Computed values

PBE0 run on K₃Cl₂Br in Immm finished: calculated band gap = 6.58 eV